transition-state theory on ωB97M(2)//PBE0-D3(BJ) predicts that the gas-phase reaction In(OiPr)3 + NH3 → In(NH2)(OiPr)2 + iPrOH (remark: not checked against measurements; the saddle lies below the separated products; the reactants first form a complex; the barrier from the reactants' complex may be much higher) has a log10 of the reaction frequency per molecule (s⁻¹) in 100 Pa of co-reactant at 200 °C of 5.8, a log10 of the reaction frequency per molecule (s⁻¹) in 100 Pa of co-reactant at 300 °C of 5.3 and a log10 of the reaction frequency per molecule (s⁻¹) in 100 Pa of co-reactant at 400 °C of 4.9.